First-principles data

According to r2SCAN, Ag1 Ca1 Ga2 Zn2 (P3̄m1, no. 164) has a colour CIELAB (L*) of 83, a colour CIELAB (a*) of -1, a colour CIELAB (b*) of 5 and a colour CIELAB (C*) of 5. At the r2SCAN+rVV10 level, Pu1 S4 Si1 Tl1 (P1̄, no. 2) shows an electrons per atom (filled shells, Si 3p) of 2.2, an electrons per atom (filled shells, S 3p) of 4.6 and a band centre from the valence band top (filled shells, S 3p) of -2.97 eV.